{"formula": "clean (100)-oriented TiN surface", "case": "reaction Ru(tmm)(CO)3 → Ru(tmm)(CO)2* + CO* (Ru(tmm)(CO)3 = tricarbonyl(trimethylenemethane)ruthenium) at a full inhibitor layer of methanethiol (bound by MeSH → CH3S* + ½ H2; 6.2 per nm²), supercell area of 1.78 nm²", "xc": "rev-vdW-DF2//r2SCAN+rVV10", "remark": "not checked against measurements; from a constrained structure, not a true saddle", "apparent activation energy relative to the separated reactants [eV]": 1.31, "activation barrier from the adsorbed state [eV]": 1.70, "increase in TS energy caused by the inhibitor, relative to the uninhibited surface, each at its best site [eV]": 1.61}
{"formula": "amorphous TiO2 with 4.1 OH per nm²", "case": "reaction O-H* + HfCl4 → O-HfCl3* + HCl at a full inhibitor layer of butanethiol (bound by BuSH + OH* → C4H9S* + H2O; 2.7 per nm²), 1.46 nm² cell", "xc": "ωB97M-V//r2SCAN+rVV10", "remark": "not checked against measurements; an unconfirmed saddle; one patch of a glass that a learned potential made", "apparent activation energy relative to the separated reactants [eV]": -1.05, "activation barrier from the adsorbed state [eV]": 1.17, "increase in TS energy caused by the inhibitor, relative to the uninhibited surface, each at its best site [eV]": 0.39}
{"formula": "bare Cu(111) surface", "case": "reaction CoCp2 → C10H9Co* + H* (by C-H scission; CoCp2 = bis(cyclopentadienyl)cobalt) at a full inhibitor layer of butanethiol (bound by BuSH → C4H9S* + ½ H2; 6.1 per nm²), less one molecule per cell,, supercell area of 1.48 nm²", "xc": "rev-vdW-DF2//r2SCAN+rVV10", "remark": "not checked against measurements", "apparent activation energy relative to the separated reactants [eV]": 1.81, "activation barrier from the adsorbed state [eV]": 2.21, "increase in TS energy caused by the inhibitor, relative to the uninhibited surface, each at its best site [eV]": 1.81, "ΔE_rxn (separated reactants → adsorbed products) [eV]": 1.22}
{"formula": "a-Si3N4 with 4.3 NH2/nm² and 4.3 NH/nm²", "case": "reaction N-H* + Ru(dmpd)2 → N-Ru(dmpd)* + Hdmpd (Ru(dmpd)2 = bis(2,4-dimethylpentadienyl)ruthenium) at a full inhibitor layer of acetylacetone (enol) (bound by Hacac + NH2* → C5H7O2* + NH3; 3.4 per nm²), less one molecule per cell,, supercell area of 1.16 nm²", "xc": "r2SCAN+rVV10", "remark": "not checked against measurements; a higher saddle may lie on the way; its edge-sharing tetrahedra may be unusually reactive; one patch of a glass that a learned potential made; the slab has a lower form", "apparent activation energy relative to the separated reactants [eV]": 1.83, "activation barrier from the adsorbed state [eV]": 2.69, "increase in TS energy caused by the inhibitor, relative to the uninhibited surface, each at its best site [eV]": 1.54}
{"formula": "a-SiO2 slab with 4.1 surface OH per nm²", "case": "reaction O-H* + Ru(EtCp)2 → O-Ru(EtCp)* + EtCpH (Ru(EtCp)2 = bis(ethylcyclopentadienyl)ruthenium) at a full inhibitor layer of (diethylamino)trimethylsilane (bound by SiMe3(NEt2) + H* → SiC3H9* + C4H11N; 2.8 per nm²), less one molecule per cell,, supercell area of 1.45 nm²", "xc": "optB88-vdW//r2SCAN+rVV10", "remark": "not checked against measurements; one patch of a glass that a learned potential made; the slab has a lower form", "apparent activation energy relative to the separated reactants [eV]": 1.18, "activation barrier from the adsorbed state [eV]": 2.28, "ΔE_rxn (separated reactants → adsorbed products) [eV]": 0.38, "overall reaction energy, separated reactants to separated products [eV]": 1.64}
{"formula": "bare Ru(0001) surface", "case": "reaction [C3H7O]* + HfCp(NMe2)3 → NMe2* + [C3H7O]Hf(C5H5)(NMe2)2 (HfCp(NMe2)3 = (cyclopentadienyl)tris(dimethylamido)hafnium) at a full inhibitor layer of isopropanol (bound by iPrOH → C3H7O* + ½ H2; 3.8 per nm²), supercell area of 1.57 nm²", "xc": "r2SCAN+rVV10", "remark": "not checked against measurements; an unconfirmed saddle", "apparent activation energy relative to the separated reactants [eV]": 1.20, "activation barrier from the adsorbed state [eV]": 1.87}
{"formula": "bare W(110) surface", "case": "reaction Ru(tmm)(CO)3 → Ru(tmm)(CO)3* (between the inhibitors; Ru(tmm)(CO)3 = tricarbonyl(trimethylenemethane)ruthenium) at a full inhibitor layer of butanal (bound by butanal → C4H7O* + ½ H2; 4.0 per nm²), less one molecule per cell,, supercell area of 1.48 nm²", "xc": "r2SCAN+rVV10", "remark": "not checked against measurements; the inhibitors move aside, over an unknown barrier; the top may be a constrained point on the way into the layer", "apparent activation energy relative to the separated reactants [eV]": 0.03, "activation barrier from the adsorbed state [eV]": 0.94}
{"formula": "bare Mo(110) surface", "case": "reaction [C4H10O3P]* + Mo(PhEt)2 → [C4H10O3P]Mo(PhEt)* + PhEt (Mo(PhEt)2 = bis(ethylbenzene)molybdenum) at a full inhibitor layer of butylphosphonic acid (bound by BuPO3H2 → PC4H10O3* + ½ H2; 5.9 per nm²), less one molecule per cell,, supercell area of 1.54 nm²", "xc": "optB88-vdW//r2SCAN+rVV10", "remark": "not checked against measurements; from a constrained structure, not a true saddle; its electronic state is in doubt; the reference layer relaxed to a lower form", "apparent activation energy relative to the separated reactants [eV]": 4.54, "activation barrier from the adsorbed state [eV]": 5.31}
{"formula": "a-Ta2O5 slab with 4.7 surface OH per nm²", "case": "reaction O-H* + MoCl5 → O-MoCl4* + HCl at a full inhibitor layer of (dimethylamino)trimethylsilane (bound by SiMe3(NMe2) + H* → SiC3H9* + C2H7N; 3.9 per nm²), less one molecule per cell,, supercell area of 1.27 nm²", "xc": "rev-vdW-DF2//r2SCAN+rVV10", "remark": "not checked against measurements; from a constrained structure, not a true saddle; one patch of a glass that a learned potential made; the slab has a lower form; the true top may be higher", "apparent activation energy relative to the separated reactants [eV]": 0.90, "activation barrier from the adsorbed state [eV]": 1.35, "increase in TS energy caused by the inhibitor, relative to the uninhibited surface, each at its best site [eV]": 2.84}
{"formula": "fluorinated m-HfO2(-111), F areal density 18.3 × 10¹⁴ cm⁻²", "case": "ligand transfer F* + BCl3 → Cl* + BFCl2, which hands Cl to a top Hf atom (originally bonded to 5 F and 3 O; already with 2 Cl in place of as many F; already 2.8 Å from its original site), cell area 1.31 nm²", "xc": "ωB97M-V//r2SCAN+rVV10", "remark": "r2SCAN+rVV10 missed its lab check on barriers; a higher saddle may lie on the way; other bonds change too; the saddle covers only a later part of the step; the starting surface has a lower form; the surface is metastable, as it has a lower form", "ETS relative to the separated reactants [eV]": -0.75}
{"formula": "amorphous HfAl2O5", "case": "reaction Al-O + NH3 → Al-NH2 + H-O of one molecule with one Al-O bond, mean over 3 typical bonds", "xc": "rev-vdW-DF2 on r2SCAN+rVV10 geometries", "remark": "barely checked against measurements; a learned potential made the glass; probably about 0.2 eV too low, to judge by coupled cluster on molecules; the search is unsure in glasses with a metal; at some sites the attacked bond doesn't fully break; at some sites a higher saddle may lie on the way", "energy of the activated complex relative to the free gas and the bare glass [eV]": 2.96}
{"formula": "a-Al2O3 slab with 7.2 surface OH per nm²", "case": "reaction [C4H9O3P]H* + HfCl4 → [C4H9O3P]HfCl3* + HCl at a full inhibitor layer of butylphosphonic acid (bound by BuPO3H2 + OH* → PC4H10O3* + H2O; 5.4 per nm²), supercell area of 1.11 nm²", "xc": "rev-vdW-DF2//r2SCAN+rVV10", "remark": "not checked against measurements; from a constrained structure, not a true saddle; one patch of a glass that a learned potential made; the reference layer relaxed to a lower form; the slab has a lower form; the top may be a constrained point on the way into the layer", "apparent activation energy relative to the separated reactants [eV]": 0.43}
{"formula": "bare Co(0001) surface", "case": "reaction HfCl4 → HfCl3* + Cl* at a full inhibitor layer of ethanol (bound by EtOH → C2H5O* + ½ H2; 5.4 per nm²), supercell area of 1.47 nm²", "xc": "r2SCAN+rVV10", "remark": "not checked against measurements; the inhibitors move aside, over an unknown barrier; the top may be a constrained point on the way into the layer", "apparent activation energy relative to the separated reactants [eV]": -0.05, "increase in TS energy caused by the inhibitor, relative to the uninhibited surface, each at its best site [eV]": 2.02}
{"formula": "organosilicate glass (SiCOH) with CH3/Si = 1/3 (Si30C10O55H30 model)", "case": "reaction Si-O + H2 → Si-H + H-O of one molecule with one Si-O bond, typical-bond average, N = 3", "xc": "rev-vdW-DF2 on r2SCAN+rVV10 geometries", "remark": "barely checked against measurements; the glass is a bond-switching model; probably about 0.2 eV too low, to judge by coupled cluster on molecules", "energy of the activated complex relative to the free gas and the bare glass [eV]": 2.56, "activation barrier ΔE‡ referenced to the molecule's most stable precursor state at the bond [eV]": 2.64}
{"formula": "a-InGaZnO4 slab with 6.9 surface OH per nm²", "case": "reaction MoO2Cl2 → MoO2Cl* + Cl* at a full inhibitor layer of aniline (bound by aniline + OH* → C6H6N* + H2O; 4.3 per nm²), less one molecule per cell,, supercell area of 1.16 nm²", "xc": "r2SCAN+rVV10", "remark": "not checked against measurements; one patch of a glass that a learned potential made; the slab has a lower form", "apparent activation energy relative to the separated reactants [eV]": -0.12, "activation barrier from the adsorbed state [eV]": 0.99, "ΔE_rxn (separated reactants → adsorbed products) [eV]": -0.85}
{"formula": "organosilicate glass (SiCOH) with one methyl group to each Si (modelled as Si22C22O33H66)", "case": "reaction Si-CH3 + H2 → Si-H + CH4 of one molecule with one Si-CH3 bond, at one 1.86 Å bond picked for a low transition state, with the attacked Si bonded to 2 O and 2 C, and the leaving C to 3 H and 1 Si at angles of 110°, 111° and 112° to the bond", "xc": "r2SCAN on r2SCAN+rVV10 geometries", "remark": "barely checked against measurements; the glass is a bond-switching model; other bonds change too; probably about 0.2 eV too low, to judge by coupled cluster on molecules", "energy of the activated complex relative to the free gas and the bare glass [eV]": 2.86, "activation barrier ΔE‡ referenced to the molecule's most stable precursor state at the bond [eV]": 2.85}
{"formula": "amorphous SiCN:H with a hydrogen content of 39 at.% (simulation cell Si36N22C28H54)", "case": "reaction Si-H + NH3 → Si-NH2 + H2 of one molecule with one Si-H bond, typical-bond average, N = 3", "xc": "rev-vdW-DF2 on r2SCAN+rVV10 geometries", "remark": "barely checked against measurements; the glass is a bond-switching model; probably about 0.2 eV too low, to judge by coupled cluster on molecules; at some sites it includes a lasting rearrangement of the glass", "energy of the activated complex relative to the free gas and the bare glass [eV]": 1.72}
{"formula": "hydroxylated m-ZrO2(-111) with 4.5 bridging OH/nm²", "case": "reaction O-H* + MoO2Cl2 → O-MoO2Cl* + HCl at a full inhibitor layer of trimethoxy(propyl)silane (bound by Si(nPr)(OMe)3 + H* → SiC5H13O2* + CH4O; 2.3 per nm²), less one molecule per cell,, supercell area of 1.33 nm²", "xc": "rev-vdW-DF2//r2SCAN+rVV10", "remark": "not checked against measurements; an unconfirmed saddle", "apparent activation energy relative to the separated reactants [eV]": -1.64, "activation barrier from the adsorbed state [eV]": 0.44, "increase in TS energy caused by the inhibitor, relative to the uninhibited surface, each at its best site [eV]": 0.07}